Calculations on a neutral O vacancy (V_O) (site 9 of 10) in In2SiO5 (P-1) (32-atom simulation cell) with DD-r2SCANH yield a theoretical largest spacing between adjacent energy levels near the Fermi level of 4.521 eV and a theoretical highest occupied to lowest unoccupied eigenvalue gap of 4.521 eV.
With r²SCAN, we obtain for a neutral Pt vacancy (Vac_Pt) (site 1 of 4) in V2Pt9Au intermetallic (P4/mmm) (24-atom simulation cell) a near-Fermi-level density of states (DOS, window half-width ≈ 0.4 eV) of 0.872 states/eV per atom, a spin polarization around the Fermi energy of 29.04 % and a maximum local spin moment of 1.220 μ_B.
Calculations on the (010) face of TaW2Mo4 intermetallic (Cm) (film 4.7 angstroms in thickness) with EAM (force field) yield a γ_surf of 2.65 J/m².
Calculations on the (11-20) face of titanium gallium nitride (Ti2GaN) (R3m) (film 4.4 angstroms in thickness) with DFT-LDA (remark: doubtful: it includes the strain energy of another functional's geometry) yield a γ_surf of 2.44 J/m².
With MS-PBEl, we obtain for the (11-20) face of SrBeSbH (P3m1) (film 8.4 angstroms in thickness) a conduction band minimum below the vacuum level of 2.81 eV.
Calculations on magnesium aluminum hafnium oxide (MgAl2HfO6) (R3) with r2SCAN-L yield a volume of 9.7 Å3/atom.
With HSEsol, we obtain for a film, in (001) orientation, of LaSn intermetallic (thickness of about 13 Å, with substitution of the outermost La by Ba) an E_vac − EF of 2.65 eV.
Calculations on the (110) face of cesium rubidium iron fluoride (Cs2RbFeF6) (Fm-3m) (film 9.7 angstroms in thickness) with r2SCAN+rVV10 yield a conduction band minimum below the vacuum level of 3.58 eV.
With HSEsol, we obtain for the (100) face of Cd2STe (Pmn2_1) (film 8.7 angstroms in thickness) a VBM depth below vacuum of 6.18 eV.
Calculations on Sc4SbTe3 (I4/mmm) with GGA-PBEsol yield a near-Fermi-level density of states (DOS, window half-width ≈ 0.4 eV) of 0.637 states/eV per atom.
Calculations on a Cd-for-Ga substitution (Cd_Ga) in magnesium gallium aluminum oxide (MgGaAlO4) (C2/m) (1 of 6 replaced) with GGA-PBEsol yield a M_tot per cell of 1 μ_B and a maximum local spin moment of 0.222 μ_B.
With HSE, we obtain for the (001) face of strontium nitride (SrN) (C2/m) (film 19.9 angstroms in thickness) a theoretical E_gap of 0.00 eV.
Calculations on Zr2Co2Au (P4/mbm) with r²SCAN yield a near-Fermi-level density of states (DOS, window half-width ≈ 0.2 eV) of 0.916 states/eV per atom.
With PET-OMat-S (machine-learned potential), we obtain for a neutral Ag vacancy (V_Ag) (site 2 of 3) in Sr2Ag4ZnSn3 intermetallic (P-4m2) (30-site supercell, all Δμ = 0 relative to the elemental phases) a formation energy E_f of 0.72 eV.
Calculations on AgAlSeS (I2_12_12_1) with GAM (remark: doubtful: the cell is unstable against strain in DFT) yield a bulk modulus B0 of 47 GPa.
Calculations on Ir substituting for Co (site 2 of 3) in Ti6MoCo5 (C2/m) (1 in 15) with MS1 yield a spin polarization around the Fermi energy of 50.55 % and a maximum local spin moment of 1.354 μ_B.